DFT results

SrScZn4 (space group P6/mmm) was studied in r2SCAN meta-GGA, where its average Sr Bader charge equals 1.39 e, its average Sc Bader charge equals 1.50 e and its average Zn Bader charge equals -0.72 e.

beta-B3Ba3O9Y was studied in HSE06 hybrid DFT, where its theoretical direct band gap equals 6.50 eV and its theoretical band gap in the presence of spin-orbit coupling equals 6.45 eV.